{"compound": "tetragonal Sc2PdAu(110)", "space_group": "P4/mmm", "system": "7.0-Å-thick slab", "method": "r2SCAN+SOC", "surface energy γ [J/m²]": 1.3}
{"compound": "orthorhombic CdHg2SeTe2(100)", "space_group": "Cmc2_1", "system": "20.2-Å-thick slab", "method": "DFT-r2SCAN", "surface energy γ [J/m²]": 0.1}
{"compound": "hexagonal TiNbGe(10-10)", "space_group": "P-62m", "system": "17.8-Å-thick slab", "method": "WC", "remark": "doubtful: it includes the strain energy of another functional's geometry", "surface energy γ [J/m²]": 2.4}
{"compound": "monoclinic CuSn2GaO4(100)", "space_group": "C2/m", "system": "16.9-Å-thick slab", "method": "DFT-r2SCAN", "surface energy γ [J/m²]": 0.3}